Simulation summary

When rhombohedral Ca₃Co₂O₆ in R3̄c is calculated with r2SCAN, the volume is 11.1 Å^3/atom. We ran r2SCAN+rVV10 on hexagonal Li₃P in P6₃/mmc and found that its shear modulus of elasticity is 37 GPa and its modulus of elasticity is 86 GPa. When CaBeGe in P63/mmc is calculated with PBEsol, the formation enthalpy is -0.45 eV per atom. We ran PBEsol on hexagonal ScMoN₂ in P6₃/mmc and found that its shear modulus of elasticity is 120 GPa and its modulus of elasticity is 316 GPa.